{"compound": "Si(110) covered by 1 ML F (one per top Si atom)", "system": "etch step (*Si)SiF3 + F(g) → *Si• + SiF4(g) (F• breaking the last Si-Si back bond; once the site has reacted with 2 F2), surface area of 1.25 nm² per cell", "method": "r2SCAN+rVV10", "zero-point correction to the reaction energy (from the separated reactants to the separated products) [eV]": 0.04}
{"compound": "otherwise unpassivated Si(001)-(2×1) with Ge in the topmost layer", "system": "reaction C(CH3)3* → H* + CH2C(CH3)2(g) (β-hydride elimination; the group's β H atom goes to a surface Ge atom that is two bonds from its site) at the two atoms of one dimer (Ge-C(CH3)3 and Ge-H), A = 2.36 nm² per surface cell", "method": "r2SCAN+rVV10", "remark": "a state with two lone dangling bonds may have a lower, spin-polarized form; its electronic state is in doubt", "zero-point correction to the reaction energy (to the separated products) [eV]": -0.10}